Calculated properties

| compound | system | theory | remark | second-moment width √M<sub>2</sub> of the full In, Ga and H ESR hyperfine envelope [mT] | standard deviation of the full EPR spectrum due to In, Ga and H hyperfine splittings excluding the largest-contributing nucleus [mT] | spin participation ratio (as a fraction of a cell of about 170 atoms) |
|---|---|---|---|---|---|---|
| amorphous InGaZnO4 of low density (5.24 g/cm³) | O vacancy holding one H (charge 0; as H on metal; the missing O was bonded to 1 In, 1 Ga and 1 Zn; nearest metals Zn at 1.9 Å, In at 2.3 Å, Ga at 3.2 Å, In at 3.7 Å and In at 3.8 Å) | HSE06 on r²SCAN geometries | not checked against measurements; a learned potential made the glass; it may ionize in a larger cell; this form is never the stable one in HSE06 | 379.9 | 114.4 | 0.082 |